When AlHf$_3$Mn$_2$ (P4/mmm) is calculated with DFT-r2SCAN, the shortest Hf–Mn bond length is 2.66 Å and the shortest Hf–Al bond length is 2.90 Å.